| Formula | Space group | System | Functional | μ(Nb) at the nearest site to the fault plane [μB] |
|---|---|---|---|---|
| IrAl | Pm-3m | Nb on Ir's site at the antiphase boundary on (110), with a shift of 1/2[1-11], after sliding sideways from the ideal structure | r²SCAN | 0.24 |